formula, symmetry, case, functional, remark, result
Fe3Si(0001), "P63/mmc, No. 194", 4.1 Å film, rVV10, -, "near-Fermi-level density of states (DOS, window half-width ≈ 0.2 eV) 1.157 states/eV per atom; spin polarization ratio near the Fermi energy -6.86 %; largest single-site spin moment (m_max) 2.106 μ_B; spin-orbit-induced magnetic anisotropy energy (positive for an easy axis) 0.351 meV per atom; areal magnetocrystalline anisotropy energy density of the film (easy axis positive) 2.069 mJ/m²; local orbital moment on the most magnetic species 0.054 μ_B"
NiTaSi(10-10), "P-62m, No. 189", 15.9 Å film, HISS, -, "near-Fermi-level density of states (DOS, window half-width ≈ 0.2 eV) 0.378 states/eV per atom"
In3Cu2Au3Pd(10-10), "P-62m, No. 189", 19.8 Å film, vdW-DF3-opt1, doubtful, "near-Fermi-level density of states (DOS, window half-width ≈ 0.2 eV) 0.337 states/eV per atom"
Y3C2, -, "(11-20) slab, about 7 Å thick", rev-vdW-DF2, -, "near-Fermi-level density of states (DOS, window half-width ≈ 0.2 eV) 0.412 states/eV per atom"
Sc3Zn4Si2, P-62m, "(10-10) surface, 22.2 Å film", DFT (LDA), -, "near-Fermi-level density of states (DOS, window half-width ≈ 0.2 eV) 0.382 states/eV per atom"
Ba2GaAsP, Pmmn, -, DFT (r2SCAN), -, "near-Fermi-level density of states (DOS, window half-width ≈ 0.2 eV) 0.350 states/eV per atom"
Pd8BaP2(001), "C2/m, No. 12", 22.5 Å film, HISS, -, "near-Fermi-level density of states (DOS, window half-width ≈ 0.2 eV) 0.259 states/eV per atom"
Pd3RuSc4(110), "P4/mmm, No. 123", 6.8 Å film, HISS, -, "near-Fermi-level density of states (DOS, window half-width ≈ 0.2 eV) 0.501 states/eV per atom"
Si2Te, "Cmcm, No. 63", -, DFT (LDA), -, "near-Fermi-level density of states (DOS, window half-width ≈ 0.2 eV) 0.166 states/eV per atom"
AgTi3S6(11-20), "R-3, No. 148", 11.7 Å film, hybrid DFT (HSE06), -, "near-Fermi-level density of states (DOS, window half-width ≈ 0.2 eV) 0.276 states/eV per atom"
Hf4CN(010), "Cmmm, No. 65", 3.8 Å film, DFT-PBEsol, -, "near-Fermi-level density of states (DOS, window half-width ≈ 0.2 eV) 0.930 states/eV per atom"
CrGeO4(110), "I41md, No. 109", 4.4 Å film, DFT (LDA), -, "near-Fermi-level density of states (DOS, window half-width ≈ 0.2 eV) 0.303 states/eV per atom; spin polarization ratio near the Fermi energy 100 %; largest single-site spin moment (m_max) 1.827 μ_B"
Ru3Nb2Ti(11-20), "P-3m1, No. 164", 6.6 Å film, r2SCAN+SOC, -, "near-Fermi-level density of states (DOS, window half-width ≈ 0.2 eV) 0.696 states/eV per atom"
Rh2Ir, -, "(001) slab, about 11 Å thick, with Pt for the outermost Ir", DFT (r2SCAN), -, "near-Fermi-level density of states (DOS, window half-width ≈ 0.2 eV) 1.265 states/eV per atom"
Pt8Ru, "I4/mmm, No. 139", -, hybrid DFT (HSE06), -, "near-Fermi-level density of states (DOS, window half-width ≈ 0.2 eV) 1.186 states/eV per atom"
NiCuSb2, P-3m1, "(10-10) surface, 14.0 Å film", DFT (LDA), -, "near-Fermi-level density of states (DOS, window half-width ≈ 0.2 eV) 0.400 states/eV per atom"